Calculated properties

According to DFT-r2SCAN, Ba2Ga3Al (Fmmm, orthorhombic) has an elastic constant (C44) of 25.9 GPa, an elastic constant (C55) of 28.2 GPa and an elastic constant (C66) of 25.9 GPa. At the r2SCAN+U+rVV10 level, CoPdBr4 (C2/c, monoclinic) shows a hole mass (at 9° from the normal to the ab plane) of 1.7 m_e, a hole mass (at 9° from a) of 8.3 m_e and a hole mass (along b) of 14 m_e.